Simulation summary

intermetallic Ca3YPt4 (#139), point defect V_{Y} (q = 0), 32-atom cell, chemical potentials of the pure elements
functional: DFT-r2SCAN
remark: doubtful
formation energy: 4.50 eV